Computed values

When a Zn-on-Er antisite in orthorhombic CsErZnSe3 (Cmcm) is calculated with DD-RSH-CAM (remark: further charges may be stable; 4f levels left out), the (-/+) level relative to the valence band maximum is 1.00 eV and the (-/+) level's depth below the conduction band minimum is 2.64 eV.

When Ga on Ge's site in GeSiS3 (P21/c) is calculated with r2SCAN+rVV10 with HSE06 band edges, the (0/+) level relative to the valence band maximum is 1.12 eV, the (0/+) level's depth below the conduction band minimum is 1.78 eV, the (-/0) level relative to the valence band maximum is 1.39 eV and the (-/0) level's depth below the conduction band minimum is 1.51 eV.

When P on Si's site in Y2Si2O7 (P21/m) (site 2e at 0.71 0.25 0.13) is calculated with HSE, the (-/+) level relative to the valence band maximum is 4.84 eV and the (-/+) level's depth below the conduction band minimum is 2.23 eV.

We ran r2SCAN with HSE06 band edges on a N substitutional on Se in pyrite-type MgSe2 (remark: further charges may be stable) and found that its (-/0) level relative to the valence band maximum is 0.69 eV and its (-/0) level's depth below the conduction band minimum is 1.94 eV.

When H in an interstitial position in monoclinic ordered Mg0.5Cd0.5Te (Cm) is calculated with r2SCAN+rVV10 with HSE06 band edges, the (-/+) level relative to the valence band maximum is 1.18 eV and the (-/+) level's depth below the conduction band minimum is 1.21 eV.

When a Ga self-interstitial in cubic ordered In0.25Ga0.75N (P-43m) is calculated with HSE (remark: further charges may be stable), the (2+/3+) level relative to the valence band maximum is 1.99 eV, the (2+/3+) level's depth below the conduction band minimum is 0.15 eV, the (+/2+) level relative to the valence band maximum is 2.08 eV, the (+/2+) level's depth below the conduction band minimum is 0.07 eV, the (0/+) level relative to the valence band maximum is 2.13 eV and the (0/+) level's depth below the conduction band minimum is 0.02 eV.

When a Be substitutional on Ga neighboring a N substitutional on O in beta-gallium sesquioxide (C2/m) is calculated with PBE0 (remark: Be_Ga–N_O(+1) is lower with its parts further apart), the (-/+) level relative to the valence band maximum is 2.47 eV.

When a N substitutional on O in orthorhombic ZnSe2O5 (zinc diselenite) (Pbcn) (site 4c at 0 0.43 0.25) is calculated with r2SCAN with HSE06 band edges, the (-/0) level relative to the valence band maximum is 1.30 eV and the (-/0) level's depth below the conduction band minimum is 3.10 eV.

We ran r2SCAN with HSE06 band edges on an O self-interstitial in λ-praseodymium orthoborate (remark: further charges may be stable; 4f levels left out) and found that its (0/+) level relative to the valence band maximum is 0.95 eV, its (0/+) level's depth below the conduction band minimum is 5.39 eV, its (2-/0) level relative to the valence band maximum is 2.36 eV and its (2-/0) level's depth below the conduction band minimum is 3.99 eV.

When a Li vacancy in monoclinic Li4InAsO6 (C2) (site 2a at 0 0.29 0) is calculated with HSE (remark: further charges may be stable), the (0/+) level relative to the valence band maximum is 0.26 eV, the (0/+) level's depth below the conduction band minimum is 4.63 eV, the (-/0) level relative to the valence band maximum is 0.67 eV and the (-/0) level's depth below the conduction band minimum is 4.22 eV.

We ran HSE on Ti on Ta's site in Ba3MgTa2O9 (P-3m1) and found that its (-/+) level relative to the valence band maximum is 0.92 eV and its (-/+) level's depth below the conduction band minimum is 3.94 eV.

We ran DD-RSH-CAM on a substitutional Br impurity in cubic diamond (carbon) and found that its (2+/3+) level relative to the valence band maximum is 0.62 eV, its (2+/3+) level's depth below the conduction band minimum is 4.96 eV, its (+/2+) level relative to the valence band maximum is 1.78 eV, its (+/2+) level's depth below the conduction band minimum is 3.79 eV, its (0/+) level relative to the valence band maximum is 3.21 eV and its (0/+) level's depth below the conduction band minimum is 2.37 eV.